crystal	space group	system	functional	remark	result	experiment
PbSnSe$_2$	P2$_1$/m, no. 11	-	rev-vdW-DF2	-	volume per atom 28.0 Å3/atom	-
ZnO	P3m1	-1.2% uniaxial strain along [11-20]	r2SCAN	-	calculated E$_g$^dir 1.132 eV	unstrained ZnO (adamantine, P63mc): band gap = 3.3 eV (300 K)
MnBr$_3$	R$\bar{3}$, no. 148	spins antiparallel between neighbouring (10$\bar{1}$0) planes	r2SCAN+rVV10	-	volume per atom 27.3 Å3/atom	-
NpP	Fm$\bar{3}$m, no. 225	-	PBEsol	-	formation enthalpy -0.68 eV atom⁻¹	-
ZnAlGaSe2Te2	C2	-	HSE03	doubtful	average electron effective mass 0.30 m_0	-
Hf$_3$Zr$_2$N$_4$	C2/m, no. 12	biaxial ε$_∥$ = -2.4%, (001) plane	r2SCAN	-	electronic density of states near the Fermi level (within about 0.2 eV) 0.308 states/eV per atom; strain-induced change in total energy 23.45 meV atom⁻¹; mean biaxial stress (tension positive) -12.35 GPa	-
Ag$_8$Ni	I4/mmm, no. 139	biaxial ε$_∥$ = -1.5%, (001) plane	LDA	-	electronic density of states near the Fermi level (within about 0.2 eV) 0.337 states/eV per atom	-
TiCo	Pm-3m	+1% biaxial strain in the (110) plane	MACE-MPA-0 (machine-learned potential)	-	strain-induced change in total energy 1.645 meV atom⁻¹; mean biaxial stress (tension positive) 1.953 GPa	-
C5H5NO3S	P21/c	at 2 GPa	TASK	doubtful	harmonic mean of the directional hole effective masses 8.566 m_0	-
orthorhombic cobalt platinum nickel silicide (CoPtNiSi₃)	#25	-	PET-OMat-S (machine-learned potential)	doubtful: it relaxed to a cell whose proportions differ from the given one's by over 8%	formation enthalpy -0.35 eV atom⁻¹	-
C$_2$H$_4$N$_2$NiO$_4$	P2$_1$/c, no. 14	-	PBEsol+SOC	not the ground state	largest local magnetic moment (spin contribution) 1.554 μB; highest atom-resolved orbital moment m$_L$ in absolute value 0.156 μB	-
Pt$_2$SnGeSe$_2$	P2$_1$, no. 4	(001) in-plane biaxial strain of -4.5%, no out-of-plane cell relaxation	HLE17	-	calculated band-gap energy 0.19 eV	-